Relaxed structures from a DFT study of interstitial Na at the Cd core of the 30° Shockley partial in CdTe (F-43m)

They can include metastable forms and reference structures, such as a clean host or a free molecule. Learned potentials proposed many of the starting structures, and made any amorphous part.

The defect in the dipole's cell (Cd288NaTe288, charge +1), relaxed in r2SCAN:
577
Lattice="24.8616 -22.7179 1.0841 23.4425 22.7179 -1.3517 0 0 18.5481" pbc="T T T"
Cd 33.181 11.874 -0.665
Te 30.522 10.884 -0.551
Te 27.891 7.085 -0.456
Cd 22.49 7.991 -0.453
Cd 30.545 8.061 -0.529
Te 22.481 10.84 -0.494
Cd 17.092 11.69 -0.543
Cd 25.16 11.797 -0.491
Te 17.179 14.569 -0.456
Te 25.174 14.636 -0.468
Cd 19.869 15.564 -0.467
Cd 27.855 15.61 -0.506
Cd 27.957 4.255 -0.36
Te 19.869 18.409 -0.399
Te 27.895 18.441 -0.419
Cd 22.578 19.375 -0.375
Te 30.875 -0.511 -0.131
Cd 17.446 0.369 -0.057
Cd 25.516 0.467 -0.138
Cd 33.48 0.515 -0.126
Te 20.356 -4.249 0.126
Cd 23.012 -3.312 0.06
Cd 31.096 -3.347 0.111
Te 36.616 -4.208 0.209
Te 17.765 -8.032 0.347
Cd 36.58 -7.082 0.348
Cd 15.044 -3.244 0.343
Cd 12.419 -7.073 0.616
Cd 39.321 -3.383 0.601
Te 9.74 -8.033 0.733
Te 12.4 -4.279 0.693
Cd 7.137 -3.285 0.851
Te 39.585 -0.508 0.9
Te 47.586 -0.501 0.854
Cd 44.945 0.468 0.915
Te 7.233 -0.453 0.967
Cd 4.6 0.497 1.089
Te 4.871 3.33 1.328
Cd 7.595 4.245 1.339
Cd 39.95 4.396 1.332
Te 7.652 7.101 1.444
Te 39.929 7.191 1.409
Cd 37.23 0.767 1.571
Te 13.117 3.172 1.619
Te 37.252 3.517 1.639
Cd 10.368 7.964 1.557
Cd 34.535 8.141 1.632
Te 34.533 10.946 1.647
Cd 13.06 11.771 1.648
Te 15.762 7.029 1.735
Cd 15.775 4.156 1.784
Te 31.902 7.114 1.786
Cd 18.445 7.948 1.822
Te 18.455 10.811 1.782
Te 26.508 10.861 1.825
Cd 21.136 11.762 1.825
Cd 29.178 11.831 1.772
Te 29.185 14.659 1.804
Te 21.267 3.297 1.931
Cd 31.935 4.296 1.868
Te 23.862 7.074 1.872
Cd 26.53 8.026 1.859
Te 21.174 14.615 1.852
Cd 23.858 15.581 1.86
Te 23.893 18.421 1.937
Cd 26.584 19.4 1.906
Cd 13.593 0.297 1.985
Te 29.312 3.291 1.966
Cd 23.931 4.234 1.967
Te 26.875 -0.492 2.19
Te 34.872 -0.502 2.202
Cd 21.508 0.468 2.172
Cd 29.518 0.468 2.174
Te 18.872 -0.486 2.257
Cd 24.404 -18.444 2.442
Te 24.381 -4.256 2.383
Te 32.493 -4.271 2.442
Cd 27.046 -3.325 2.374
Te 21.715 -19.424 2.512
Te 24.471 -15.609 2.53
Cd 27.159 -14.661 2.503
Te 27.174 -11.817 2.526
Cd 29.858 -10.891 2.544
Te 21.78 -8.026 2.544
Te 29.849 -8.04 2.497
Cd 24.448 -7.089 2.489
Cd 35.173 -3.365 2.497
Cd 19.006 -3.309 2.452
Cd 19.178 -14.609 2.625
Te 35.241 -11.878 2.625
Cd 21.822 -10.851 2.571
Cd 32.531 -7.133 2.556
Te 16.37 -4.284 2.626
Te 19.146 -11.795 2.669
Te 37.94 -8.062 2.658
Cd 16.42 -7.092 2.674
Cd 13.773 -10.845 2.851
Te 13.754 -8.038 2.917
Cd 40.621 -7.147 2.881
Te 40.695 -4.285 2.912
Cd 43.416 -3.363 3.013
Cd 11.124 -3.281 3.04
Cd 8.416 -7.077 3.06
Te 8.44 -4.26 3.15
Te 43.589 -0.518 3.221
Cd 40.983 0.519 3.228
Te 11.189 -0.478 3.335
Cd 8.58 0.53 3.266
Te 3.265 -0.477 3.4
Cd 0.622 0.481 3.45
Te 41.185 3.318 3.623
Te 8.95 3.34 3.665
Cd 38.589 8.129 3.742
Cd 11.719 4.166 3.868
Te 11.701 7.039 3.898
Te 35.904 7.217 3.937
Cd 35.854 4.426 3.971
Cd 14.396 7.939 4.049
Te 14.407 10.823 3.975
Cd 33.18 11.877 3.974
Te 17.211 3.278 4.146
Cd 30.544 8.062 4.107
Te 22.489 10.841 4.145
Te 30.522 10.885 4.086
Cd 17.09 11.747 4.084
Cd 25.166 11.798 4.147
Te 17.135 14.615 4.08
Cd 27.867 15.614 4.132
Te 33.288 3.321 4.195
Cd 19.882 4.205 4.242
Te 19.824 7.055 4.15
Te 27.889 7.086 4.179
Cd 22.499 7.996 4.188
Te 25.189 14.637 4.171
Cd 19.829 15.557 4.161
Te 19.881 18.406 4.241
Te 27.897 18.445 4.214
Te 25.306 3.297 4.297
Cd 27.956 4.256 4.276
Cd 22.584 19.374 4.264
Te 14.903 -0.508 4.494
Te 22.873 -0.481 4.501
Te 30.877 -0.511 4.507
Cd 25.52 0.469 4.497
Cd 33.481 0.52 4.509
Cd 17.523 0.467 4.579
Cd 28.411 -18.447 4.735
Te 28.42 -4.266 4.703
Cd 23.022 -3.31 4.697
Cd 31.092 -3.349 4.745
Te 25.711 -19.405 4.755
Cd 20.432 -18.43 4.837
Te 28.489 -15.602 4.819
Cd 25.831 -10.873 4.844
Te 25.807 -8.034 4.807
Cd 28.482 -7.109 4.809
Te 20.369 -4.259 4.769
Te 36.621 -4.217 4.839
Te 20.472 -15.606 4.933
Cd 31.189 -14.681 4.851
Cd 23.154 -14.646 4.853
Te 23.152 -11.814 4.885
Te 31.21 -11.825 4.864
Cd 33.907 -10.932 4.943
Te 33.912 -8.057 4.879
Cd 20.429 -7.082 4.866
Cd 15.027 -3.285 4.944
Cd 17.803 -10.853 4.997
Te 17.769 -8.04 4.987
Cd 36.586 -7.102 4.963
Te 15.122 -11.782 5.157
Cd 39.324 -3.374 5.235
Cd 12.42 -7.084 5.253
Te 9.737 -8.029 5.373
Te 12.395 -4.281 5.353
Cd 7.141 -3.288 5.479
Te 39.584 -0.502 5.535
Te 47.583 -0.501 5.493
Te 7.25 -0.454 5.591
Cd 44.944 0.474 5.55
Cd 4.614 0.499 5.723
Cd 12.498 0.293 5.834
Te 4.883 3.331 5.964
Cd 7.612 4.241 5.996
Cd 39.954 4.385 5.956
Te 39.931 7.183 6.044
Te 7.659 7.098 6.088
Cd 37.228 0.768 6.204
Te 13.036 3.164 6.186
Cd 10.379 7.946 6.236
Te 37.253 3.519 6.274
Cd 34.537 8.137 6.265
Te 34.534 10.943 6.282
Cd 13.058 11.779 6.276
Cd 15.745 4.064 6.442
Te 15.739 6.968 6.376
Te 31.902 7.116 6.423
Te 18.449 10.791 6.393
Cd 29.178 11.83 6.41
Te 29.181 14.657 6.447
Cd 31.935 4.297 6.506
Te 23.866 7.076 6.512
Cd 18.413 7.923 6.455
Cd 26.533 8.027 6.498
Te 26.508 10.862 6.466
Cd 21.128 11.752 6.46
Te 21.178 14.608 6.464
Cd 23.861 15.578 6.49
Cd 26.589 19.399 6.545
Te 21.276 3.297 6.578
Te 29.312 3.293 6.602
Cd 23.937 4.236 6.607
Te 23.897 18.42 6.577
Te 26.874 -0.491 6.828
Te 34.872 -0.502 6.839
Cd 21.518 0.466 6.807
Cd 29.518 0.469 6.81
Te 18.882 -0.479 6.889
Te 24.382 -4.255 7.023
Cd 27.047 -3.324 7.012
Te 21.713 -19.419 7.148
Cd 24.402 -18.442 7.078
Cd 27.158 -14.659 7.138
Te 29.852 -8.038 7.132
Cd 24.447 -7.088 7.12
Te 32.493 -4.269 7.077
Cd 35.174 -3.367 7.111
Cd 18.991 -3.306 7.071
Te 24.471 -15.607 7.165
Te 27.174 -11.815 7.161
Cd 21.822 -10.852 7.208
Cd 29.859 -10.889 7.175
Te 21.779 -8.027 7.184
Cd 32.536 -7.13 7.182
Cd 19.178 -14.612 7.261
Te 35.245 -11.889 7.271
Te 19.146 -11.798 7.307
Te 37.937 -8.057 7.302
Cd 16.42 -7.077 7.303
Te 16.357 -4.273 7.258
Cd 40.623 -7.142 7.439
Cd 13.772 -10.84 7.486
Te 13.756 -8.034 7.556
Te 40.697 -4.283 7.554
Cd 43.418 -3.36 7.639
Cd 8.41 -7.077 7.703
Cd 11.084 -3.218 7.67
Te 8.425 -4.262 7.79
Te 43.59 -0.515 7.858
Cd 8.646 0.422 7.906
Cd 40.983 0.521 7.852
Te 3.272 -0.478 8.031
Cd 0.628 0.482 8.081
Te 11.235 -0.488 8.164
Te 8.932 3.278 8.313
Te 41.185 3.319 8.258
Cd 38.589 8.131 8.372
Cd 11.704 4.022 8.525
Te 11.709 6.945 8.548
Cd 35.854 4.426 8.605
Te 35.904 7.218 8.572
Te 14.397 10.818 8.608
Cd 33.181 11.875 8.609
Te 17.199 14.57 8.602
Cd 14.376 7.929 8.672
Cd 30.545 8.062 8.745
Te 30.522 10.885 8.724
Cd 17.096 11.69 8.704
Te 17.201 3.228 8.79
Te 33.289 3.318 8.832
Te 19.815 7.054 8.784
Te 27.891 7.086 8.818
Cd 22.491 7.992 8.823
Te 22.482 10.841 8.784
Cd 25.161 11.798 8.785
Te 25.174 14.638 8.814
Cd 19.882 15.566 8.783
Cd 27.855 15.611 8.772
Te 25.308 3.296 8.936
Cd 19.853 4.199 8.872
Cd 27.957 4.256 8.913
Te 19.877 18.411 8.877
Te 27.896 18.443 8.855
Cd 22.584 19.377 8.9
Te 14.862 -0.554 8.957
Te 22.869 -0.481 9.143
Te 30.879 -0.509 9.144
Cd 25.516 0.467 9.135
Cd 33.486 0.516 9.146
Cd 17.447 0.37 9.217
Te 28.423 -4.265 9.34
Cd 23.012 -3.311 9.333
Te 25.712 -19.404 9.389
Cd 28.413 -18.448 9.367
Te 25.799 -8.036 9.441
Cd 28.469 -7.108 9.434
Te 20.356 -4.249 9.4
Cd 31.096 -3.345 9.379
Cd 20.431 -18.431 9.475
Te 28.486 -15.602 9.453
Cd 31.183 -14.676 9.483
Cd 23.154 -14.648 9.49
Te 23.152 -11.816 9.522
Te 31.209 -11.819 9.498
Cd 25.83 -10.875 9.479
Te 33.921 -8.043 9.515
Cd 20.426 -7.072 9.503
Te 36.619 -4.207 9.475
Te 20.472 -15.606 9.57
Cd 33.902 -10.915 9.568
Cd 17.802 -10.847 9.631
Te 17.765 -8.033 9.62
Cd 36.595 -7.085 9.599
Cd 15.044 -3.243 9.617
Te 15.123 -11.78 9.791
Cd 12.419 -7.072 9.891
Cd 39.321 -3.375 9.865
Te 9.74 -8.032 10.009
Te 12.4 -4.278 9.967
Cd 7.138 -3.284 10.125
Te 47.589 -0.499 10.127
Te 7.234 -0.452 10.242
Te 39.587 -0.503 10.169
Cd 44.95 0.473 10.183
Cd 4.601 0.498 10.364
Te 4.873 3.331 10.602
Cd 7.597 4.247 10.612
Cd 39.95 4.397 10.582
Te 7.656 7.104 10.717
Te 39.929 7.192 10.678
Cd 37.231 0.769 10.846
Cd 10.374 7.967 10.827
Te 13.118 3.175 10.892
Te 37.254 3.519 10.911
Cd 34.537 8.139 10.899
Te 34.534 10.945 10.918
Cd 13.07 11.771 10.92
Te 15.764 7.033 11.006
Te 18.446 10.833 11.048
Cd 29.178 11.832 11.047
Cd 15.777 4.158 11.057
Cd 31.935 4.298 11.141
Te 23.863 7.075 11.147
Te 31.903 7.115 11.06
Cd 18.443 7.964 11.095
Cd 26.531 8.026 11.134
Te 26.508 10.862 11.101
Cd 21.135 11.765 11.1
Te 21.15 14.619 11.125
Te 29.183 14.66 11.082
Cd 23.843 15.578 11.136
Te 21.267 3.299 11.208
Te 29.313 3.293 11.239
Cd 23.931 4.235 11.241
Te 23.892 18.42 11.214
Cd 26.584 19.399 11.181
Cd 13.594 0.299 11.26
Cd 21.508 0.47 11.447
Cd 29.516 0.47 11.444
Te 18.872 -0.486 11.531
Te 26.874 -0.492 11.463
Te 34.877 -0.507 11.481
Cd 27.045 -3.325 11.646
Cd 24.406 -18.443 11.714
Te 24.381 -4.256 11.656
Te 32.496 -4.265 11.719
Cd 19.007 -3.309 11.725
Te 21.716 -19.42 11.784
Te 24.47 -15.609 11.803
Cd 27.158 -14.663 11.775
Te 27.169 -11.819 11.798
Cd 21.821 -10.851 11.843
Cd 29.852 -10.897 11.81
Te 21.779 -8.026 11.817
Te 29.823 -8.044 11.763
Cd 24.448 -7.089 11.758
Cd 32.491 -7.12 11.78
Cd 35.181 -3.372 11.752
Cd 19.178 -14.609 11.895
Te 35.249 -11.869 11.894
Te 19.145 -11.795 11.941
Cd 40.771 -7.229 11.933
Cd 16.421 -7.092 11.947
Te 16.37 -4.284 11.9
Te 37.97 -8.035 11.959
Cd 13.773 -10.845 12.123
Te 13.755 -8.038 12.191
Te 40.685 -4.292 12.205
Cd 8.414 -7.077 12.335
Cd 43.428 -3.363 12.284
Cd 11.124 -3.28 12.314
Te 8.439 -4.259 12.425
Cd 41.013 0.565 12.44
Te 43.594 -0.519 12.493
Cd 8.581 0.53 12.541
Te 11.189 -0.477 12.61
Te 3.264 -0.478 12.674
Cd 0.621 0.481 12.725
Te 8.949 3.341 12.939
Te 41.192 3.347 12.886
Cd 38.59 8.129 13.012
Cd 11.718 4.165 13.141
Cd 35.851 4.433 13.238
Te 11.698 7.04 13.172
Te 35.903 7.223 13.208
Te 14.404 10.816 13.247
Cd 33.182 11.877 13.247
Cd 14.397 7.923 13.323
Te 17.212 3.281 13.419
Te 19.82 7.067 13.424
Cd 30.545 8.062 13.381
Te 22.484 10.845 13.421
Te 30.523 10.885 13.36
Cd 17.081 11.739 13.357
Cd 25.164 11.798 13.422
Te 17.096 14.639 13.356
Te 25.175 14.637 13.447
Cd 19.824 15.571 13.438
Cd 27.857 15.612 13.407
Te 33.289 3.32 13.468
Cd 19.881 4.215 13.516
Cd 27.956 4.256 13.549
Te 27.891 7.086 13.453
Cd 22.498 7.997 13.463
Te 19.877 18.413 13.519
Te 27.895 18.444 13.489
Cd 22.59 19.377 13.541
Te 25.306 3.297 13.571
Te 14.904 -0.506 13.769
Te 22.873 -0.481 13.774
Te 30.871 -0.509 13.78
Cd 25.519 0.469 13.77
Cd 33.474 0.519 13.776
Cd 17.524 0.468 13.853
Te 25.709 -19.406 14.029
Cd 28.41 -18.452 14.009
Te 20.368 -4.259 14.043
Te 28.418 -4.265 13.977
Cd 23.021 -3.311 13.971
Cd 31.088 -3.345 14.019
Cd 20.444 -18.418 14.109
Te 28.482 -15.608 14.092
Cd 31.182 -14.697 14.124
Cd 23.157 -14.643 14.126
Te 31.188 -11.841 14.137
Cd 25.829 -10.874 14.117
Te 33.781 -8.103 14.15
Te 25.799 -8.035 14.081
Cd 20.431 -7.082 14.14
Cd 28.47 -7.107 14.082
Te 36.647 -4.236 14.121
Te 20.473 -15.597 14.207
Te 23.15 -11.812 14.159
Cd 33.89 -10.989 14.216
Cd 36.388 -7.197 14.226
Cd 15.028 -3.284 14.218
Cd 17.804 -10.853 14.27
Te 17.77 -8.039 14.261
Te 15.123 -11.782 14.43
Na 39.295 -6.197 14.401
Cd 12.421 -7.084 14.527
Cd 39.329 -3.123 14.509
Te 9.739 -8.029 14.646
Te 12.396 -4.28 14.627
Cd 7.14 -3.289 14.754
Te 47.58 -0.499 14.768
Te 39.596 -0.357 14.804
Cd 44.94 0.475 14.829
Te 7.249 -0.456 14.865
Cd 4.614 0.497 14.998
Cd 12.499 0.294 15.109
Te 4.882 3.329 15.239
Cd 39.955 4.392 15.229
Cd 7.611 4.238 15.272
Te 39.931 7.189 15.317
Te 7.657 7.096 15.363
Cd 37.182 0.805 15.499
Te 13.037 3.165 15.46
Cd 10.378 7.939 15.515
Cd 34.537 8.139 15.538
Te 37.247 3.548 15.554
Te 34.535 10.945 15.555
Cd 13.06 11.743 15.553
Cd 15.746 4.062 15.717
Te 15.741 6.967 15.651
Te 31.903 7.115 15.697
Cd 18.411 7.938 15.73
Te 18.435 10.813 15.675
Te 26.508 10.86 15.739
Cd 21.124 11.754 15.736
Cd 29.178 11.829 15.684
Te 21.148 14.61 15.747
Te 29.18 14.656 15.718
Te 21.275 3.298 15.849
Cd 31.934 4.298 15.779
Te 23.867 7.076 15.785
Cd 26.534 8.026 15.771
Cd 23.841 15.573 15.766
Cd 26.587 19.396 15.82
Te 29.312 3.293 15.876
Cd 23.937 4.236 15.88
Te 23.893 18.415 15.852
Te 26.872 -0.491 16.102
Te 34.86 -0.518 16.108
Cd 21.518 0.467 16.08
Cd 29.514 0.471 16.086
Te 18.883 -0.479 16.163
Te 24.382 -4.256 16.298
Te 32.497 -4.265 16.349
Cd 18.991 -3.306 16.345
Cd 27.046 -3.324 16.288
Te 21.711 -19.419 16.423
Cd 24.401 -18.445 16.353
Te 24.468 -15.61 16.44
Cd 27.156 -14.662 16.413
Te 27.167 -11.819 16.436
Te 29.826 -8.043 16.412
Cd 24.448 -7.089 16.399
Cd 35.185 -3.381 16.404
Cd 19.179 -14.608 16.536
Cd 21.822 -10.851 16.483
Cd 29.851 -10.895 16.455
Te 21.779 -8.026 16.46
Cd 32.493 -7.118 16.498
Te 16.357 -4.273 16.532
Te 35.24 -11.891 16.551
Te 19.146 -11.795 16.582
Te 37.931 -8.062 16.571
Cd 16.421 -7.077 16.577
Cd 13.774 -10.841 16.76
Te 13.757 -8.035 16.83
Te 40.667 -4.314 16.795
Cd 40.716 -7.253 16.926
Cd 43.404 -3.372 16.917
Cd 11.084 -3.219 16.944
Cd 8.409 -7.078 16.975
Te 8.424 -4.263 17.063
Te 43.584 -0.526 17.133
Cd 8.646 0.42 17.18
Cd 41.003 0.557 17.186
Te 3.269 -0.48 17.305
Te 11.235 -0.488 17.438
Cd 0.626 0.481 17.358
Te 41.188 3.348 17.54
Te 8.931 3.276 17.588
Cd 38.591 8.13 17.65
Cd 11.703 4.018 17.8
Te 11.707 6.941 17.826
Cd 35.847 4.439 17.892
Te 35.902 7.228 17.85
Cd 14.376 7.921 17.948
Te 14.396 10.808 17.885
Te 17.2 3.227 18.065
Te 33.288 3.317 18.105
Cd 19.852 4.198 18.143
Te 19.814 7.053 18.052
Te 14.862 -0.555 18.231
Te 25.308 3.295 18.21
Te 22.869 -0.481 18.416
Cd 28.411 -18.449 18.641
Te 28.424 -4.266 18.615
Te 25.711 -19.405 18.665
Te 28.484 -15.603 18.728
Te 25.799 -8.036 18.721
Cd 28.47 -7.108 18.73
Cd 20.442 -18.421 18.753
Te 20.474 -15.599 18.846
Cd 31.18 -14.677 18.759
Cd 23.158 -14.645 18.765
Te 23.152 -11.814 18.797
Te 31.206 -11.82 18.774
Cd 25.831 -10.874 18.757
Te 33.912 -8.046 18.79
Cd 20.426 -7.072 18.778
Cd 33.899 -10.918 18.855
Cd 17.802 -10.846 18.907
Te 15.123 -11.781 19.067
